{"compound": "Co2NiAg", "space_group": "P4mm", "system": "(110) facet, 5.5 Å film", "method": "AM05", "density of states within about 0.2 eV of the Fermi level [states/eV per atom]": 1.119, "spin polarisation near the Fermi level [%]": -73.48, "largest spin moment on one atom [μB]": 1.836}
{"compound": "Ru2CoCuAl2", "space_group": "P4/mmm", "system": "(110) facet, 8.2 Å film", "method": "LDA", "density of states within about 0.2 eV of the Fermi level [states/eV per atom]": 1.064}
{"compound": "SrScSn", "system": "(100)-oriented film, about 7 Å thick (on the ordered crystal's own axes)", "method": "rev-vdW-DF2", "density of states within about 0.2 eV of the Fermi level [states/eV per atom]": 1.514}
{"compound": "Sn2Si3C2Ge3", "space_group": "I-4m2", "system": "(100) surface, 5.6 Å film", "method": "r2SCAN", "density of states within about 0.2 eV of the Fermi level [states/eV per atom]": 0.445}
{"compound": "IrGaGe2", "space_group": "Cmcm", "system": "(110) facet, 10.7 Å film", "method": "r²SCAN+SOC", "density of states within about 0.2 eV of the Fermi level [states/eV per atom]": 0.256}
{"compound": "RhPt3", "space_group": "Pm-3m", "system": "(111) facet, 6.7 Å film", "method": "HSE06", "density of states within about 0.2 eV of the Fermi level [states/eV per atom]": 1.289}
{"compound": "CaRuSn", "space_group": "P4/nmm", "system": "(100) facet, 13.5 Å film", "method": "r2SCAN", "density of states within about 0.2 eV of the Fermi level [states/eV per atom]": 0.515}
{"compound": "Sc2HfIn", "space_group": "P4/mmm", "method": "HSE03+SOC", "density of states within about 0.2 eV of the Fermi level [states/eV per atom]": 0.828, "mean Fermi velocity [10⁵ m/s]": 3.563}